Cr3MnRh12 in P4/mmm | r2SCAN meta-GGA | mean atoms-in-molecules (AIM) basin volume for Cr 9.6 Å³ | mean atoms-in-molecules (AIM) basin volume for Mn 9.9 Å³ | mean atoms-in-molecules (AIM) basin volume for Rh 14.9 Å³